Calculated properties

| Formula | Space group | System | Method | Result |
|---|---|---|---|---|
| tetragonal Ti5Zn2Sn | I4/mmm | 119Sn Mössbauer spectrum | DFT-r2SCAN | isomer shift against CaSnO3 or SnO2 (Sn) 1.50 mm/s; quadrupole splitting (Sn) -0.17 mm/s; field gradient Vzz (Sn) 2.06 ×10²¹ V/m²; field gradient's asymmetry (Sn) 0.00 |
| Hf5NiSn3 | P63/mcm | 119Sn Mössbauer spectrum | DFT-r2SCAN | isomer shift against CaSnO3 or SnO2 (Sn) 1.63 mm/s; quadrupole splitting (Sn) -0.86 mm/s; field gradient Vzz (Sn) 9.47 ×10²¹ V/m²; field gradient's asymmetry (Sn) 0.79 |
| Sn2GeTe3 | P-3m1 | 119Sn Mössbauer spectrum | r2SCAN+rVV10 | isomer shift against CaSnO3 or SnO2 (Sn) 3.44 mm/s; quadrupole splitting (Sn) 0.05 mm/s; field gradient Vzz (Sn) -0.63 ×10²¹ V/m²; field gradient's asymmetry (Sn) 0.00 |
| Ba2In3Sn | Cm | 119Sn Mössbauer spectrum | DFT-r2SCAN | isomer shift against CaSnO3 or SnO2 (Sn) 2.16 mm/s; quadrupole splitting (Sn) 0.48 mm/s; field gradient Vzz (Sn) -5.36 ×10²¹ V/m²; field gradient's asymmetry (Sn) 0.70 |
| Sr2MgSn | Fm-3m | 119Sn Mössbauer spectrum | DFT-r2SCAN | isomer shift against CaSnO3 or SnO2 (Sn) 2.02 mm/s; quadrupole splitting (Sn) 0.00 mm/s |
| rhombohedral In2Sn | R-3m | 119Sn Mössbauer spectrum | DFT-r2SCAN | isomer shift against CaSnO3 or SnO2 (Sn) 2.45 mm/s; quadrupole splitting (Sn) 1.02 mm/s; field gradient Vzz (Sn) -12.3 ×10²¹ V/m²; field gradient's asymmetry (Sn) 0.00 |
| Sr4Ga3Sn | Pmm2 | 119Sn Mössbauer spectrum | DFT-r2SCAN | isomer shift against CaSnO3 or SnO2 (Sn) 1.90 mm/s; quadrupole splitting (Sn) 0.69 mm/s; field gradient Vzz (Sn) -7.77 ×10²¹ V/m²; field gradient's asymmetry (Sn) 0.69 |
| orthorhombic Cu2SnSe2S | Cmc21 | 119Sn Mössbauer spectrum | DFT-r2SCAN | isomer shift against CaSnO3 or SnO2 (Sn) 1.96 mm/s; quadrupole splitting (Sn) 1.06 mm/s; field gradient Vzz (Sn) -11.9 ×10²¹ V/m²; field gradient's asymmetry (Sn) 0.68 |